According to DFT (PBEsol), Mg₄Cu₃AgAl₄ in P2/m has a longitudinal speed of sound in a polycrystal of 5.999 km/s, a transverse speed of sound in a polycrystal of 3.465 km/s and an elastic Debye temperature of 453.5 K.
According to PET-OMat-S (machine-learned potential), KBaV₂O₆ in Fm3̄m has a longitudinal speed of sound in a polycrystal of 7.663 km/s, a transverse speed of sound in a polycrystal of 4.559 km/s and an elastic Debye temperature of 654.6 K.
According to MACE-MPA-0 (machine-learned potential), PdMn₇ in Fm3̄m has a longitudinal speed of sound in a polycrystal of 4.876 km/s, a transverse speed of sound in a polycrystal of 2.909 km/s and an elastic Debye temperature of 414.5 K.
At the PET-OMAD-S (machine-learned potential) level, Cu₂As in Fm3̄m shows a longitudinal speed of sound in a polycrystal of 4.445 km/s, a transverse speed of sound in a polycrystal of 1.876 km/s and an elastic Debye temperature of 257.1 K.
At the rigid-ion Morse (force field) level, Ba3GeO5 in P-43m shows a longitudinal speed of sound in a polycrystal of 4.168 km/s, a transverse speed of sound in a polycrystal of 2.202 km/s and an elastic Debye temperature of 270.4 K.
According to PET-OMat-S+D3(BJ) (machine-learned potential), Be4SO7 in F-43m has a longitudinal speed of sound in a polycrystal of 11.02 km/s, a transverse speed of sound in a polycrystal of 6.704 km/s and an elastic Debye temperature of 1107 K.
According to HSE06 hybrid DFT, La3YC8 in Immm has a longitudinal speed of sound in a polycrystal of 5.523 km/s, a transverse speed of sound in a polycrystal of 2.830 km/s and an elastic Debye temperature of 373.0 K.
At the PET-OMat-S (machine-learned potential) level, Ba₂MgSeO₆ in Fm3̄m shows a longitudinal speed of sound in a polycrystal of 5.979 km/s, a transverse speed of sound in a polycrystal of 3.409 km/s and an elastic Debye temperature of 477.6 K.
At the PET-OMat-S (machine-learned potential) level, InAlGaP2Sb in Cm shows a longitudinal speed of sound in a polycrystal of 4.739 km/s, a transverse speed of sound in a polycrystal of 2.655 km/s and an elastic Debye temperature of 298.4 K.
According to DFT (PBEsol), LaYBi₂O₄Se₂ in Amm2 has a longitudinal speed of sound in a polycrystal of 4.028 km/s, a transverse speed of sound in a polycrystal of 2.108 km/s and an elastic Debye temperature of 266.5 K.
According to DFT (PBEsol), CdZn₃Te₃S in Amm2 has a longitudinal speed of sound in a polycrystal of 3.846 km/s, a transverse speed of sound in a polycrystal of 2.001 km/s and an elastic Debye temperature of 222.1 K.
According to DFT (PBEsol), ordered Ga₀.₅Al₀.₅Sb in R3m has a longitudinal speed of sound in a polycrystal of 4.362 km/s, a transverse speed of sound in a polycrystal of 2.477 km/s and an elastic Debye temperature of 267.0 K.
At the HSE06 hybrid DFT level, SrCaAg₂Cu₂Si₄ in C222 shows a longitudinal speed of sound in a polycrystal of 5.306 km/s, a transverse speed of sound in a polycrystal of 3.070 km/s and an elastic Debye temperature of 384.1 K.
At the DFT (PBEsol) level, YAlC in Cmcm shows a longitudinal speed of sound in a polycrystal of 6.861 km/s, a transverse speed of sound in a polycrystal of 4.144 km/s and an elastic Debye temperature of 541.8 K.
According to r2SCAN meta-GGA, Mg2HfZr7Zn2 in I4mm has a longitudinal speed of sound in a polycrystal of 4.617 km/s, a transverse speed of sound in a polycrystal of 2.526 km/s and an elastic Debye temperature of 300.3 K.
At the r2SCAN meta-GGA level, In₃GaAl₂P₆ in Pmm2 shows a longitudinal speed of sound in a polycrystal of 5.854 km/s, a transverse speed of sound in a polycrystal of 3.286 km/s and an elastic Debye temperature of 383.4 K.